Simulation summary

| Compound | System | Functional | Remark | Core-level Si 2p3/2 binding energy (from the vacuum level of the adsorbate-free surface, calibrated to one measured line) [eV] | Core-level Si 2p3/2 binding-energy shift (relative to the substrate's own line) [eV] |
|---|---|---|---|---|---|
| bare (100)-oriented silicon surface with asymmetric dimers in a primitive (2×2) pattern | surface Si atom (bonded to 3 Si, and to O of the adsorbate; 0.3 Å below the adsorbate-free surface's top heavy atom; one of 2 alike) beside reacted RuO4 (inserted into a surface Si-Si bond), coverage = 0.85/nm2 | PBEsol ΔSCF on r2SCAN+rVV10 geometries | its lab check passed, but had no case like this; other products may be lower | 104.54 | 0.20 |
| buckled-dimer Si$_{0.5}$Ge$_{0.5}$(100)p(2×2) surface without adsorbates | Si atom (in SiH3; bonded to 3 H, and to Ge of the surface) of reacted trisilylamine (split into SiH3 (on Ge) and H6NSi2 (on Si)), coverage = 0.82/nm2 | PBEsol ΔSCF on r2SCAN+rVV10 geometries | its lab check passed, but had no case like this; one random arrangement of the alloy; other products may be lower | 105.04 | 0.75 |